D022 TaGa₃ by DFT (r2SCAN) → plasma energy (a) 2.5 eV, plasma energy (c) 2.5 eV
indium titanate (Pnma), temperature: 300 K by DFT (r2SCAN) → median free path (heat carriers) 50 nm, median speed (heat carriers) 3.3 km/s, median lifetime (heat carriers) 13 ps
NdZnAsO (P4/nmm) by r2SCAN + SOC (remark: The undoped crystal's own electrons and holes change the coefficient by 10 μV/K or more up to 10¹⁸ per cm³ at 900 K, and the second set's often at heavier doping and lower temperature too. Those values hang on the gap, and on giving electrons and holes the same relaxation time. r2SCAN usually makes a gap too narrow. In the DFT code and without spin-orbit coupling, HSE06 gives these bands a gap of 1.61 eV) → undoped Seebeck coefficient (600 K) -318 μV/K, undoped Seebeck coefficient (900 K) -202 μV/K
La₃Y₁₃O₂₄ (P1) by DFT (r2SCAN) (remark: signs depend on the cell's orientation) → Pockels coefficient (r33) -0.10 pm/V, Pockels coefficient (r41) 0.08 pm/V, Pockels coefficient (r23) -0.07 pm/V, Pockels coefficient (r43) 0.04 pm/V, Pockels coefficient (r63) 0.04 pm/V, Pockels coefficient (r52) 0.04 pm/V
CuWO4 (P-1) by DFT (r2SCAN) → cohesive energy with spin-orbit coupling 5.55 eV/atom
Cu2InAlSe4 (I-42m) by DFT (r2SCAN) → electronic permittivity 8.74, ionic permittivity 2.54, refractive index 2.96, birefringence 0.030, reflectance below the gap 0.244, electronic polarisability 31.7 Å³ per formula unit
tetragonal InTe (I4/mcm) by r2SCAN+rVV10 → energy of formation -0.37 eV/atom; vs expt.: formation enthalpy -17.2 kcal/mol (298 K)
C2AS (P2₁) by DFT (r2SCAN) → isochoric specific heat at 298 K 0.746 J/(g K)
Ba₇Pt(BO₃)₆ (R3̄) by DFT (r2SCAN) → energy above hull 0.0 meV/atom, cohesive energy 6.18 eV/atom, density 5.33 g/cm³, formation energy with spin-orbit coupling -2.800 eV/atom
LaIn₃S₆ (P2₁/m) by DFT (r2SCAN) → electron Frohlich coupling 0.828, electron polaron binding 27 meV, electron polaron mass 0.25 m_e, hole Frohlich coupling 2.12, hole polaron binding 71 meV, hole polaron mass 2.1 m_e
NbPd₂ (Immm) by DFT (r2SCAN) → phonon-limited resistivity at 300 K 12.0 μΩ cm
In₃CrS₆ (R3) by r2SCAN and PBEsol+U → electronic permittivity 10.4, ionic permittivity 9.15, refractive index 3.23, birefringence 0.031, reflectance below the gap 0.278, electronic polarisability 37.8 Å³ per formula unit
KSmSe₂ (R3̄m) by r2SCAN+rVV10 and r2SCAN → electron Frohlich coupling 1.96, electron polaron binding 50 meV, electron polaron mass 0.78 m_e, hole Frohlich coupling 2.12, hole polaron binding 54 meV, hole polaron mass 1.0 m_e
Ba2La3Si3O12F (P63/m), holes by HSE06 + SOC (remark: The holes are so heavy that they may hop rather than move in bands, which the calculation assumes) → Seebeck coefficient at 300 K (doping 1e+18 per cm³) 667 μV/K, Seebeck coefficient at 300 K (doping 1e+19 per cm³) 469 μV/K, Seebeck coefficient at 300 K (doping 1e+20 per cm³) 272 μV/K, Seebeck coefficient at 300 K (doping 1e+21 per cm³) 100 μV/K
trititanium pentoxide (C2/m) by r2SCAN+U (remark: without LO-TO splitting) → top optical phonon 732 cm-1
HgZnTe₂ (P4̄m2) by r2SCAN+rVV10 → highest phonon frequency 186 cm-1, highest longitudinal phonon frequency at gamma 186 cm-1, mean phonon frequency 105 cm-1, Debye temperature of the mean phonon frequency 202 K, widest phonon gap 0 cm-1, zero point energy 19.6 meV/atom